First-principles data

We ran PBEsol ΔSCF on r2SCAN+rVV10 geometries on a surface Al atom (bonded to 5 O, and to F of the adsorbate; 0.9 Å below the adsorbate-free surface's top heavy atom) beside reacted PF5 (split into F4HOP (with OH from the slab, with no bond to the surface) and F (on Al)) on hydroxylated α-Al₂O₃(0001) surface with 15.3 bridging OH groups per nm² (adsorbate coverage of 0.73 per nm²) (remark: its lab check passed, but had no case like this; other products may be lower) and found that its Al 2p3/2 chemical shift referenced to the substrate's own Al 2p3/2 line is 0.14 eV.